Formula; Space group; Functional; Result
U₂CaCs₂O₇; I4/mmm; HSE06; maximum absolute site-projected moment within U spheres 0.83 μB
MnTiP₂O₈; P2₁/m; HSE06; maximum absolute site-projected moment within Mn spheres 4.15 μB